DD-PBE0 on HSE06 geometries run on diamond cubic silicon, S_Si-Pt_Si, charge +1, spin 1/2, about C1 symmetry, nucleus: Si with 3 Si at 2.34 to 2.37 Å and 1 Pt at 2.35 Å, 2.35 Å from the atom with the most spin (remark: rough, as it's sensitive to the k-mesh; the isotropic part lacks core polarization) finished: Si-29 contact hyperfine constant = -93.7 MHz, anisotropic part b of the silicon-29 hyperfine interaction (where A∥ = a + 2b) = -20.1 MHz
HSE06 run on 4H-silicon carbide, point defect Ru_i, 4H polytype, charge -1, spin 1/2, about C1 symmetry, nucleus: Si with 3 C at 1.85 to 1.96 Å and 1 Ru at 2.16 Å, 2.16 Å from the atom with the most spin (remark: the isotropic part lacks core polarization) finished: Si-29 contact hyperfine constant = -32.4 MHz, anisotropic part b of the silicon-29 hyperfine interaction (where A∥ = a + 2b) = -4.95 MHz